compound	space group	system	theory	remark	result
NiRu2Mo	P4/mmm	neutral molybdenum-on-nickel antisite, 32-atom cell	hybrid DFT (HSE06)	-	density of states within about 0.4 eV of the Fermi level 0.508 states/eV per atom
ZnPt5Ta4	P4/mmm	-	r²SCAN+SOC	-	density of states within about 0.4 eV of the Fermi level 0.466 states/eV per atom
Al2TaSr3O9	P-3m1	calcium substituting for strontium (site 2 of 2), 1 in 9	DFT (r2SCAN)	-	density of states within about 0.4 eV of the Fermi level 0.342 states/eV per atom
CaRhSi	P4/nmm	Ni substituting for Si, 1 in 8	r²SCAN+rVV10	-	density of states within about 0.4 eV of the Fermi level 0.445 states/eV per atom
Ti3IrRhIn3	P-6	-	DFT (r2SCAN)	-	density of states within about 0.4 eV of the Fermi level 0.527 states/eV per atom
BiIn	P4/nmm	-	DFT (PBEsol)	doubtful: it relaxed to a cell whose proportions differ from the given one's by over 8%	density of states within about 0.4 eV of the Fermi level 0.312 states/eV per atom
Ni2In3	P-3m1	-	LAK	-	density of states within about 0.4 eV of the Fermi level 0.336 states/eV per atom
AlCo2Si2	P-3m1	indium substituting for cobalt, 1 in 12	hybrid DFT (HSE06)	-	density of states within about 0.4 eV of the Fermi level 0.148 states/eV per atom
NbHfK2O6	Fm-3m	-	DFT (PBEsol)	-	density of states within about 0.4 eV of the Fermi level 0.487 states/eV per atom
ZnSrSb2	P4/nmm	-	hybrid DFT (HSE06)	doubtful	density of states within about 0.4 eV of the Fermi level 0.111 states/eV per atom
Sr3Mn2FeO9	P3m1	neutral Sr vacancy (site 2 of 3), 45-atom cell	hybrid DFT (HSE06)	-	density of states within about 0.4 eV of the Fermi level 0.100 states/eV per atom; spin polarisation near the Fermi level 52.39 %; net spin moment of the cell 10 μB; largest spin moment on one atom 3.095 μB
W15Li	R-3m	close pair	r²SCAN+SOC	-	density of states within about 0.4 eV of the Fermi level 0.418 states/eV per atom